First-principles data

- GdB2 (P6/mmm): DFT (r2SCAN) magnetic moment 2.5 μB per atom
- CuMnNi₄ (P2₁/m): DFT (r2SCAN) magnetic moment 1.0 μB per atom
- Na₂CuV₂O₄F₆·2H₂O (P2₁/c): DFT (r2SCAN) magnetic moment 0.0 μB per atom
- Sc2NiAgC (P4/mmm): DFT (r2SCAN) magnetic moment 0.0 μB per atom
- NSnU (P4/nmm): DFT (r2SCAN) magnetic moment 0.6 μB per atom
- alpha-AgO₄S (C2/c): DFT (r2SCAN) magnetic moment 0.0 μB per atom
- Ba₃O₉Rh₂Zr (P6₃/mmc): DFT (r2SCAN) magnetic moment 0.1 μB per atom
- K2Co2F7 (Ama2): r2SCAN+U magnetic moment 0.0 μB per atom